According to PBEsol ΔSCF on HSE06 geometries, an Al atom (bonded to 4 O at 1.75 to 1.81 Å; 2.1 Å from the defect's centre; 2.0 Å into the amorphous Al2O3 from the interface) at an O vacancy (charge +2; 1.2 Å into the amorphous Al2O3 from the interface) in a stack of amorphous Al2O3 on the (001) surface of bixbyite In2O3 (remark: atoms' shifts narrowly missed their lab check; one small model of the interface; the frozen core made Al's shifts 12% off in test molecules) has a final-state shift ΔE_FS(Al 2p) vs. the mean line inside a-Al2O3 without the defect of -0.03 eV.